Calculated properties

Calculations on the N adatom on the (111) surface of Cu in Fm-3m (unreconstructed, with the B step (close-packed, with a triangular microfacet), on the vicinal (332) surface with terraces 11.7 Å wide, one N per 7.6 Å of step, with N at the step, bonded to 1 Cu of the step's edge, 1 Cu of the terrace and 2 Cu of the step's foot) with r²SCAN+rVV10 on rescaled PBEsol geometries (remark: not checked against measurements) yield an energy relative to its best terrace site of -0.18 eV.